Computed values

With ωB97M-V//ωB97X-D3(BJ), we obtain for gaseous MnCp(CO)(NCMe) (name: (acetonitrile)(carbonyl)(cyclopentadienyl)manganese) (remark: a ground state's spin is unsure; spin-contaminated) a Mn 3d share of the extra electron's orbital in the rearranged anion of 42 %, a C 2p share of the extra electron's orbital in the rearranged anion of 36 %, a O 2p share of the extra electron's orbital in the rearranged anion of 17 % and a root-mean-square radius of the extra electron's orbital in the rearranged anion of 1.6 Å.